- Mg4Zn3O7 [Cm]: rigid-ion Morse (force field) lowest zone-centre optic mode frequency (negative when imaginary) 140.4 1/cm
- CuAu-ordered GaInP2 [P-4m2], +1.6% biaxial strain in the (001) plane: GGA-PBEsol lowest zone-centre optic mode frequency (negative when imaginary) 80.67 1/cm
- Ti3AuC (titanium gold carbide) [Pm-3m]: GGA-PBEsol lowest zone-centre optic mode frequency (negative when imaginary) 127.7 1/cm
- Ti2PtNiSi4 (titanium platinum nickel silicide) [Pm]: PET-OMat-S (machine-learned potential) lowest zone-centre optic mode frequency (negative when imaginary) 88.52 1/cm
- SnZn2Te3 [I4/mmm]: PET-MAD-S 1.6 (machine-learned potential) lowest zone-centre optic mode frequency (negative when imaginary) -68.24 1/cm
- MoSi2-type Hf2Cu: PET-OMat-S (machine-learned potential) lowest zone-centre optic mode frequency (negative when imaginary) 121.4 1/cm
- LuSi2TaO8 [I-4m2]: GGA-PBEsol lowest zone-centre optic mode frequency (negative when imaginary) 121.5 1/cm
- rock salt LaAs [Fm-3m], +1.5% uniaxial strain along [110], other dimensions held: optB88-vdW lowest zone-centre optic mode frequency (negative when imaginary) 120.5 1/cm
- KLaZr2O6 (potassium lanthanum zirconium oxide) [Pmm2]: MACE-MPA-0+D3(BJ) (machine-learned potential) lowest zone-centre optic mode frequency (negative when imaginary) 49.13 1/cm
- Ga2AlPAs2 [Cm]: GFN1-xTB (tight binding) lowest zone-centre optic mode frequency (negative when imaginary) 65.46 1/cm
- TaWC2 (tantalum tungsten carbide) [P4/mmm], +1.5% biaxial strain in the (001) plane: r2SCAN meta-GGA lowest zone-centre optic mode frequency (negative when imaginary) 102.9 1/cm
- NaLiSO [P3m1]: SevenNet-0 (machine-learned potential) lowest zone-centre optic mode frequency (negative when imaginary) -72.01 1/cm